Simulation summary

At the r²SCAN level, L10 PtZn (space group P4/mmm) (remark: not checked against measurements) shows an EPC constant λ of 0.158, a λtr along the a axis of 0.151, a transport electron-phonon coupling strength λtr for current along c of 0.180 and a logarithmic mean phonon energy, ω_log of 12.0 meV.